Calculated properties

We ran r2SCAN on an added Ru atom in a-Si:H (H content 10 at.%) (charge -1, mean over cells' lowest sites) (remark: a learned potential made the glass; an electronic state is unsure) and found that its total spin moment of the cell is 1 μ_B. We ran HSE06 on Ir on Pt's site beside a vacancy of Se in free-standing monolayer 1T-PtSe2 (remark: such sites, shapes and spins missed their lab check) and found that its net magnetic moment from spin at q = +1 is 0.0 μ_B, its distance from Ir to the nearest Se atom, charge state q = +1 is 2.39 Å, its Ir Bader charge, charge state +1 is 0.17 e, its net magnetic moment from spin at q = 0 is 1 μ_B, its distance from Ir to the nearest Se atom, charge state q = 0 is 2.40 Å and its Ir Bader charge, charge state 0 is 0.19 e. When a Si vacancy near the interface of SiO2 on Si(001) under 1.5% biaxial compression (2.1 Å into the Si from interface 1, at a site bonded to 4 Si) is calculated with HSE06 (remark: one site in one model), the total spin moment in charge state +1 is 1 μ_B, the d(Si–Si), shortest across the vacancy in the +1 charge state is 2.43 Å and the largest Hirshfeld atomic magnetic moment, on Si, in charge state +1 is 0.47 μ_B. We ran HSE06 on N in place of O with additional F near the interface of amorphous SiO2 atop amorphous InGaZnO4 in model 2 (1.5 Å into the amorphous InGaZnO4 from interface 1) (remark: one site in one model) and found that its total spin moment in charge state +2 is 2 μ_B and its largest Hirshfeld atomic magnetic moment, on N, in charge state +2 is 1.03 μ_B. We ran HSE06 on H interstitial near the amorphous Al2O3/amorphous SiO2 interface (0.3 Å into the amorphous SiO2 from interface 2, bonded to 1 O at charge +1, bonded to 1 Al at charge -1) (remark: one site in one model; its depth differs with its charge) and found that its total spin moment in charge state +1 is 0.00 μ_B, its distance from the H atom to its nearest bonded neighbor, O, in the +1 charge state is 0.972 Å and its atomic charge of H in the intrinsic atomic orbital basis, charge state +1 is 0.45 e. When O-vacancy defect near the interface of an amorphous HfO2 film on amorphous InGaZn4O7 (4.3 Å into the amorphous HfO2 from interface 1, at a site bonded to 3 Hf) is calculated with HSE06 (remark: one site in one model), the total spin moment in charge state +2 is 0.00 μ_B and the d(Hf–Hf), shortest across the vacancy in the +2 charge state is 3.52 Å. We ran HSE06 on near-interface O vacancy in HfO2/Si(001) (3.2 Å into the amorphous HfO2 from interface 2, the lower (001) face of Si against HfO2, at a site bonded to 3 Hf) (remark: one site in one model) and found that its total spin moment in charge state +2 is 0.00 μ_B and its d(Hf–Hf), shortest across the vacancy in the +2 charge state is 3.66 Å. We ran HSE06 on interstitial Si near the interface of SiO2 on Si3N4 (6.6 Å into the amorphous Si3N4 from interface 2, bonded to 4 N at charge +4, bonded to 1 H + 2 N + 1 Si at charge -2) (remark: one site in one model; the defect moves or rebonds away from this site) and found that its total spin moment in charge state +2 is 0.00 μ_B, its distance from the Si atom to its nearest bonded neighbor, N, in the +2 charge state is 1.706 Å and its atomic charge of Si in the intrinsic atomic orbital basis, charge state +2 is 1.51 e. We ran HSE06 on a Si dangling bond (backed by two Ge and one O) with Sb in place of the Si near the interface of HfO2/SiO2 on Si0.75Ge0.25(001) strained to Si (0.4 Å into the Si0.75Ge0.25 from interface 4, the lower (001) face of Si0.75Ge0.25 against SiO2) (remark: one site in one model) and found that its total spin moment in charge state 0 is 0.00 μ_B, its distance from the Sb atom to its nearest bonded neighbor, O, in the 0 charge state is 1.964 Å and its atomic charge of Sb in the intrinsic atomic orbital basis, charge state 0 is 0.64 e. We ran HSE06 on a Si dangling bond (backed by two Si and one Ge) near the interface of nitrided SiO2 on Si0.75Ge0.25(110) strained to Si (0.7 Å into the Si0.75Ge0.25 from interface 1) (remark: one site in one model) and found that its total spin moment in charge state -1 is 0.00 μ_B, its nearest-neighbor distance of the Si atom, to Si, charge state -1 is 2.343 Å and its atomic charge of Si in the intrinsic atomic orbital basis, charge state -1 is -0.29 e. When an O vacancy near an interface of the HfO2/SiO2/Si(001) stack (3.5 Å into the amorphous HfO2 from interface 2, the first interface of SiO2 with HfO2, at a site bonded to 3 Hf) is calculated with HSE06 (remark: one site in one model), the total spin moment in charge state +1 is 1 μ_B, the d(Hf–Hf), shortest across the vacancy in the +1 charge state is 3.27 Å and the largest Hirshfeld atomic magnetic moment, on Hf, in charge state +1 is 0.29 μ_B. We ran HSE06 on an As dangling bond (backed by one Al, one Ga and one In) with added F near the interface of Al2O3 on As-terminated In0.5Ga0.5As(001) (0.8 Å into the In0.5Ga0.5As from interface 2, the lower As-terminated (001) face of In0.5Ga0.5As against Al2O3) (remark: one site in one model; the passivant doesn't stay bonded at the defect; the defect moves or rebonds away from this site) and found that its total spin moment in charge state -2 is 0.00 μ_B, its distance from the F atom to its nearest bonded neighbor, Al, in the -2 charge state is 1.775 Å and its atomic charge of F in the intrinsic atomic orbital basis, charge state -2 is -0.55 e. When a Ga dangling bond with two As and one O back-bond near the Al2O3/Ga-terminated GaAs(001) interface (0.5 Å into the GaAs from interface 2, the lower cation-terminated (001) face of GaAs against Al2O3) is calculated with HSE06 (remark: one site in one model), the total spin moment in charge state 0 is 1 μ_B, the distance from the Ga atom to its nearest bonded neighbor, O, in the 0 charge state is 1.912 Å, the atomic charge of Ga in the intrinsic atomic orbital basis, charge state 0 is 0.29 e and the largest Hirshfeld atomic magnetic moment, on Ga, in charge state 0 is 0.47 μ_B. When an O dangling bond backed by a single Al near the interface of amorphous Al2O3 deposited on monolayer WSe2 (1.0 Å into the amorphous Al2O3 from interface 2) is calculated with HSE06+D3(BJ) (remark: one site in one model), the total spin moment in charge state +1 is 0.00 μ_B, the distance from the O atom to its nearest bonded neighbor, Se, in the +1 charge state is 1.754 Å and the atomic charge of O in the intrinsic atomic orbital basis, charge state +1 is -0.82 e. When V_O–N complex near the a-Al2O3/a-InGa3Zn2O8 interface (1.1 Å into the amorphous InGa3Zn2O8 from interface 1) is calculated with HSE06 (remark: one site in one model), the total spin moment in charge state +2 is 1 μ_B, the distance from the N atom to its nearest bonded neighbor, O, in the +2 charge state is 1.335 Å, the atomic charge of N in the intrinsic atomic orbital basis, charge state +2 is -0.28 e and the largest Hirshfeld atomic magnetic moment, on N, in charge state +2 is 0.62 μ_B. When an O vacancy next to 2 substitutional N on 2 neighboring O sites, near the interface of amorphous Al2O3 on amorphous InGaZnO4 (0.2 Å into the amorphous InGaZnO4 from interface 1) is calculated with HSE06 (remark: one site in one model), the total spin moment in charge state +4 is 0.00 μ_B.